With r2SCAN meta-GGA, we obtain for tetragonal TiMn2Ga4 [I4/mmm, #139] an optical dielectric constant (real part, 633 nm) of 7.3 and an imaginary part of the dielectric constant at a wavelength of 633 nm of 19.